Crystal  Space group  Case  Method  Remark  Calculated energy band gap [eV]  expt.
trigonal ZnCdTe$_{2}$  P3m1  -  LDA  -  0.68  -
trigonal Al$_{7}$Pt$_{3}$MoW  P312  (11-20)-plane biaxial strain: -4.5%  vdW-DF  -  0.00  -
famatinite Cu3SbS4  I-42m  +2% biaxial strain in the (001) plane  LDA  -  0.00  unstrained Cu3SbS4 (famatinite, I-42m): band gap 0.74 eV (298 K)
In3GaN4  P2/m  -  r2SCAN+D4  -  0.20  -
diamond (C)  -  at 8 GPa  GW (G₀W₀@PBE)  -  5.58  C (diamond, Fd-3m) at ambient pressure: band gap 5.5 eV (298 K)
rhombohedral MnGeO$_{3}$  R3c  -  HSEsol  not the ground state  2.20  -
tetragonal TaRb$_{3}$O$_{8}$  I-42m  -  HSE06@PBE  -  5.56  -
trigonal HfMgCu$_{2}$O$_{4}$  P-3m1  same cell size and shape as Cu$_{2}$CdHfO$_{4}$  HSE06  -  0.44  -
L12-ordered CuAu$_{3}$  -  (001)-plane biaxial strain: +1.5%  PBEsol+D3(BJ)  -  0.00  unstrained CuAu3 (ordered L1_2, Pm-3m): band gap 0 eV (metallic, no gap)
rhombohedral Cd$_{2}$PCl  R-3m  -  r2SCAN  -  0.00  -
KLiTa2O6  R32  -  LDA  -  2.48  -
monoclinic Zn$_{2}$Hg$_{3}$BeS$_{6}$  Cm  -  HSE06@PBE  -  1.49  -
tetragonal ZnIn$_{2}$F$_{4}$  I4/mmm  -  HSE06  -  3.42  -
monoclinic WTiO$_{5}$  Pm  -  r2SCAN  -  0.00  -
trigonal MoCrN$_{2}$  P-3m1  same cell size and shape as WMoN$_{2}$  PBE  -  0.00  -
monoclinic SnBr$_{4}$  P2$_{1}$/c  sheared by +0.75% between the [010] and [001] axes  HSE06@PBE  -  3.69  -